Simulation summary

a-InGaZnO4 (cooling rate 3 K/ps), O atom (bonded to 2 In and 1 Ga; 3.94 Å from the defect) at interstitial H (charge -1; as H on metal; nearest metals Zn at 1.8 Å, Zn at 2.0 Å, Ga at 2.0 Å, Ga at 2.8 Å and Zn at 3.1 Å)
functional: DFT (r2SCAN)
remark: such values missed their lab check; a learned potential made the glass; usually not the lowest form at this charge
quadrupole coupling C_Q of ¹⁷O: 4.87 MHz
field-gradient asymmetry η: 0.59